First-principles data

With r²SCAN+rVV10, we obtain for Cs2TlI3 (Immm) an electron effective mass of 0.56 m0.
Calculations on K2SrF4 (potassium strontium fluoride) (Pbam) with r²SCAN yield an electron effective mass of 0.60 m0.
Calculations on the Hf-Zr-Pd-Sn compound HfZrPd2Sn2 (Pm) with r²SCAN yield an electron effective mass of 0.57 m0.
Calculations on CsAgTc2O8 (cesium silver technetium oxide) (C2/m) with r²SCAN yield an electron effective mass of 4.70 m0.
With r²SCAN+U+rVV10, we obtain for TiCl3 (titanium chloride) (C2/c) an electron effective mass of 15.00 m0.
With r²SCAN+rVV10, we obtain for C10H6O6 (C2/c) an electron effective mass of 5.50 m0.
With r²SCAN+rVV10, we obtain for MnSbSe2Cl (C2/m) an electron effective mass of 0.39 m0.
With r²SCAN, we obtain for Fr2KRuF6 (Fm-3m) an electron effective mass of 16.00 m0.
With r²SCAN, we obtain for LiAg3O2 (Ibam) an electron effective mass of 1.10 m0.
Calculations on C25H35NO4 (P1) with r²SCAN+rVV10 yield an electron effective mass of 13.00 m0.
With r²SCAN+rVV10, we obtain for Cd4PoSe3 (Pmm2) an electron effective mass of 0.06 m0.
With r²SCAN+U+rVV10, we obtain for Co(NO3)2·2H2O (P21/c) an electron effective mass of 8.00 m0.
Calculations on KCaMnCl5 (C2/c) with r²SCAN+U+rVV10 yield an electron effective mass of 1.30 m0.
With r²SCAN+rVV10, we obtain for TlSrSCl (R3m) an electron effective mass of 1.40 m0.
With r²SCAN, we obtain for cubic Na2WO4 an electron effective mass of 8.40 m0.
With r²SCAN+rVV10, we obtain for C10H10ClN3O2S (P-1) an electron effective mass of 6.90 m0.
Calculations on Ca2LuWO6 (calcium lutetium tungsten oxide) (C2/m) with r²SCAN+U yield an electron effective mass of 1.20 m0.
Calculations on Zn3ScAlO6 (zinc scandium aluminum oxide) (R3m) with r²SCAN yield an electron effective mass of 0.38 m0.
Calculations on MgCoAs2O7 (P21/c) with r²SCAN+U yield an electron effective mass of 0.46 m0.
With r²SCAN, we obtain for Na2PdP2O7 (C2/c) an electron effective mass of 6.10 m0.
Calculations on YAuGeTe3 (P21/m) with r²SCAN+rVV10 yield an electron effective mass of 0.28 m0.
With r²SCAN+rVV10, we obtain for NaCmPo2 (R-3m) an electron effective mass of 0.59 m0.
With r²SCAN+rVV10, we obtain for AgRuF7 (silver ruthenium fluoride) (P21/c) an electron effective mass of 2.90 m0.
Calculations on PMCA Cu2ZnSnS4 with r²SCAN yield an electron effective mass of 0.32 m0.